| formula | space group | case | functional | result |
|---|---|---|---|---|
| BaBeGe₂S₆ | #1 | pair: Be Ge | a learned potential, in random cells that it relaxed and DFT didn't | E_ord (MLIP energies, cells relaxed with the MLIP and not DFT) 58 meV atom⁻¹ |
| intermetallic Zr₅ZnSn₃ | #193 | - | r2SCAN meta-GGA | ρ 7.60 g/cm³; E_compound − E_competing phases -49 meV atom⁻¹; cohesive energy (E_coh) 5.06 eV per atom; D(E_F) 0.67 per eV per atom |
| rubidium iron fluoride Rb₂FeF₆ | #139 | - | r2SCAN+U | cell volume per atom 17 Å3/atom |
| PbLuO₂F | #62 | - | r2SCAN+rVV10 | E_f -3.0 eV per atom |